Simulation summary

At the TM level, Ga$_5$PAs$_4$ (space group #119) (ε$_{biax}$ = +0.8% in the (001) plane) (remark: doubtful: the cell may not be fully relaxed) shows a strain energy of 1.087 meV/atom and an average in-plane stress (tensile positive) of 0.992 GPa.
At the PET-OMAD-S (machine-learned potential) level, SnSi$_9$ (space group #82) shows a G$_H$ of 44.11 GPa, a VRH-averaged elastic modulus E of 112.0 GPa, a C$_{11}$ of 131.2 GPa, a C$_{12}$ of 51.28 GPa, a C$_{13}$ of 59.88 GPa and a C$_{33}$ of 123.9 GPa.
According to r2SCAN, Sr6SiO8 (space group Fm-3m) has a ΔE$_f$ of -2.86 eV atom⁻¹.
According to OFR2, Sc$_2$ZrMg (space group #25) has a cell volume per atom of 23.1 A^3/atom.
According to r2SCAN, CaSn$_2$Te$_3$ (space group #164) has a conduction-band effective mass of 0.19 m_0.
According to LDA, Ca$_5$MgTe$_6$ (space group #157) (remark: doubtful: it includes the strain energy of another functional's geometry) has an enthalpy of mixing ΔH$_{mix}$ from the P63mc end members MgTe and CaTe of 21.74 meV/atom.
According to WC, TiSi$_3$C$_4$ (space group #38) has a cell volume per atom of 11.0 A^3/atom.
According to LDA, ScGe$_2$ (space group #63) (uniaxial strain ε = +1.2% along [001]) has a lowest zone-centre optic mode frequency (negative when imaginary) of 89.74 1/cm.
At the HISS+SOC level, Ti2NbCu (space group Fm-3m) (on the lattice of Ti2NbPd) shows a theoretical band gap of 0.00 eV.
At the EAM (force field) level, α-Co (space group #194) (uniaxial strain ε = +1% along [1$\bar{1}$00]) (remark: without LO-TO splitting) shows a maximum zone-center phonon frequency (no LO-TO splitting) of 361 1/cm.
According to r²SCAN-L, PdCu$_4$Sb (space group #216) has a cell volume per atom of 14.2 A^3/atom.
According to r²SCAN+D4, BaLuO$_6$I (space group #149) (remark: without LO-TO splitting) has a maximum zone-center phonon frequency (no LO-TO splitting) of 694 1/cm.
At the PBEsol level, SrInAlTe$_4$ (space group #125) shows a K$_0$ of 25 GPa.
According to mBEEF, Cs2RbAsF6 (space group Fm-3m) (-0.8% uniaxial strain along [110]) has a strain energy of 0.166 meV/atom and a tension-positive uniaxial stress of -0.232 GPa.
At the GFN1-xTB (tight binding) level, ZrMoS$_4$ (space group #6) (ε$_{biax}$ = +1.5% in the (001) plane) (remark: doubtful: it relaxed to a cell whose proportions differ from the given one's by over 8%) shows a cell volume per atom of 19.8 A^3/atom.
At the HSE06 level, wurtzite BeTe (space group #186) (ε$_{biax}$ = +1.5% in the (11$\bar{2}$0) plane) shows a theoretical lowest direct band-gap energy E$_{dir}$ of 3.495 eV, a strain energy of 4.275 meV/atom and an average in-plane stress (tensile positive) of 2.052 GPa. When unstrained BeTe (zinc blende, F-43m) is measured, the smallest direct gap is 4.1 eV (300 K, optical reflection).
At the r²SCAN+SOC level, Ba$_2$O (space group #129) shows a cell volume per atom of 41.8 A^3/atom.
At the r²SCAN+SOC level, In$_2$AsN (space group #123) shows a cell volume per atom of 18.1 A^3/atom.
At the SOGGA11 level, In$_2$GeSTe$_2$ (space group #156) (remark: doubtful: it relaxed to a cell whose proportions differ from the given one's by over 8%) shows a D(E) averaged from about 0.2 eV below to about 0.2 eV above E$_F$ of 0.398 states/eV per atom.
According to PET-MAD-S 1.6 (machine-learned potential), theta-TaN (space group P-6m2) (+1.5% biaxial strain in the (10-10) plane, other dimensions held) has a strain energy of 10.27 meV/atom and an average in-plane stress (tensile positive) of 9.844 GPa.
At the r2SCAN level, Eu2AgMg (space group Amm2) (remark: doubtful: it relaxed to a cell whose proportions differ from the given one's by over 8%) shows a Poisson's ratio (Voigt–Reuss–Hill average) of 0.356, a polycrystalline longitudinal sound velocity of 2.430 km s⁻¹, a transverse sound velocity v$_t$ of the polycrystalline aggregate of 1.149 km s⁻¹ and a θ$_D$^el of 121.9 K.
At the HSE06 level, Ti$_6$GaSn$_2$ (space group #189) shows a ΔE$_f$ of -0.36 eV atom⁻¹.
At the HSE06 level, ScAl3Ga2N6 (space group P3m1) shows a theoretical band gap of 4.05 eV.
According to HSE06, Cu$_6$InSn (space group #225) has a D(E) averaged from about 0.2 eV below to about 0.2 eV above E$_F$ of 0.212 states/eV per atom.